[LDA] FeNi2Ga in No. 123: net magnetic moment μ = 0.74 μB per atom; vs expt.: FeNi2Ga (orthorhombic martensite): saturation moment per atom = 0.792 μB (5 K)
[revTPSS] MoMnAs in No. 129 (remark: not the ground state): density of states within about 0.2 eV of the Fermi energy = 0.789 states/eV per atom, spin polarization near the Fermi level = -49.18 %, highest spin moment of any atom = 3.482 Bohr magnetons
[HSE06] ordered SbTeSe0.75S0.25 in No. 1, uniaxially strained by -1% along [010]: computed band gap = 0.00 eV
[PBEsol] Li2CdSnS4 in I-42m: hole effective mass (harmonic mean over directions) = 0.570 mₑ, Hill-averaged shear modulus GH = 15.87 GPa, polycrystalline Young's modulus (Hill) = 42.14 GPa, second-order elastic constant C11 = 58.33 GPa, second-order elastic constant C12 = 41.63 GPa